Calculated properties

crystal	space group	system	method	remark	result
tetragonal CdSn$_2$Te$_3$	I4/mmm, #139	-	DFT (LDA)	-	density of states within about 0.4 eV of the Fermi level 0.233 states/eV per atom
hexagonal Nb$_4$AlC$_2$As	P$\bar{6}$m2, #187	neutral Nb vacancy defect (Vac$_\text{Nb}$) (site 1 of 2), 32-atom supercell, referenced to the pure elements	DFT-PBEsol	-	defect formation energy 3.53 eV
InCrS$_3$	-	Cl-for-S substitution (Cl$_\text{S}$) (next to 1 Cr and 2 In) in a sheet, 1 of 12 replaced	DFT-PBEsol	doubtful	electron affinity 4.86 eV
orthorhombic SrFe$_2$OSe$_2$	Pmmn, #59	Na-for-Sr substitution (Na$_\text{Sr}$), 1 of 4 replaced	DFT (r2SCAN)	not the ground state	lattice constant a 3.918 Å; lattice constant b 9.578 Å; lattice constant c 6.654 Å; mean distance from the doped site to its 2 nearest neighbours 2.440 Å; change in volume per atom 0.284 %
monoclinic NbW$_4$S$_{10}$	Cm, #8	-	rev-vdW-DF2	doubtful: it includes the strain energy of another functional's geometry	energy of formation -1.06 eV per atom
trigonal YGaN$_2$	P3m1, #156	-	HSEsol	-	calculated band gap 2.02 eV
tetragonal NbRh$_5$Si	P4/mmm, #123	neutral Si antisite on the Rh site (Si$_\text{Rh}$) (11-fold site), 28-atom supercell, referenced to the pure elements	hybrid DFT (HSE06)	doubtful: it includes the strain energy of another functional's geometry	defect formation energy -0.38 eV
orthorhombic Ba$_3$Ga$_2$Ge$_2$(010)	Immm, #71	5.0 Å thick film	DFT (r2SCAN)	-	mean distance to the nearest neighbour 2.844 Å; distance between the film's outermost nuclei 4.970 Å; shortest distance between two atoms 2.540 Å
NaBe4As3	R-3m	neutral Na vacancy, 32-atom cell, from the pure elements	SCAN	-	defect formation energy 1.90 eV
orthorhombic ZnVO$_3$(001)	Pnma, #62	5.0 Å thick film	DFT (r2SCAN)	-	mean distance to the nearest neighbour 1.822 Å; distance between the film's outermost nuclei 4.449 Å; shortest distance between two atoms 1.642 Å
rhombohedral InBiO$_2$(11$\bar{2}$0)	R$\bar{3}$m, #166	8.4 Å thick film	HISS	-	calculated band gap 0.00 eV
monoclinic Hf$_3$Zr$_2$Ti$_2$N$_7$(001)	C2/m, #12	13.9 Å thick film	DFT (r2SCAN)	-	mean distance to the nearest neighbour 2.145 Å; distance between the film's outermost nuclei 12.89 Å; shortest distance between two atoms 2.085 Å
monoclinic NiC$_2$N$_2$SeS	Cm, #8	-	BEEF-vdW	doubtful	hole mass (harmonic mean over directions) 0.874 m_e
Ga5As3Se3	Pmm2	-	HISS	-	hole mass (harmonic mean over directions) 0.644 m_e; shear modulus (Hill average) 33.61 GPa; Young's modulus (Hill average) 83.66 GPa; Poisson's ratio (Hill average) 0.244; longitudinal speed of sound in a polycrystal 4.389 km/s; transverse speed of sound in a polycrystal 2.552 km/s
Sc6As2PSb3	C2/m	-	DFT (r2SCAN)	-	density 5.012 g/cm³; mean distance to the nearest neighbour 2.764 Å; lattice constant a 6.872 Å; lattice constant b 11.89 Å; lattice constant c 6.999 Å; β of the conventional cell 109.1 °
Zn2SiO4	I-42m	(100) surface, 9.4 Å film	hybrid DFT (HSE06)	doubtful: it includes the strain energy of another functional's geometry	surface energy 0.91 J/m²
tetragonal Sc$_2$AuAg$_3$	P4mm, #99	-	TASK	-	density of states within about 0.4 eV of the Fermi level 0.339 states/eV per atom
ScPdGa	Pnma	(001) surface, 3.7 Å film	DFT (LDA)	-	density of states within about 0.2 eV of the Fermi level 1.264 states/eV per atom
rhombohedral MgCdSeTe(11$\bar{2}$0)	R3m, #160	11.0 Å thick film	DFT-PBEsol	-	calculated smallest direct gap 1.726 eV
TaN	P-62m	Zn substituting for Ta (6-fold site), 1 in 18	PET-OMat-S (machine-learned potential)	-	substitution energy 3.57 eV
hexagonal ScV$_2$B$_6$(10$\bar{1}$0)	P6/mmm, #191	9.1 Å thick film	DFT (r2SCAN)	-	density of states within about 0.2 eV of the Fermi level 0.328 states/eV per atom
trirutile WV$_2$O$_6$(001)	-	4.3 Å thick film	hybrid DFT (HSE06)	-	largest spin moment on one atom 1.530 μB
tetragonal YScRh$_2$Te$_2$	P$\bar{4}$m2, #115	-	HSEsol	doubtful: it includes the strain energy of another functional's geometry	energy of mixing from ScRhTe and YRhTe in the F-43m structure 11.55 meV/atom
Mg2GeSe4	I-42m	-	DFT-PBEsol	-	energy of formation -0.77 eV per atom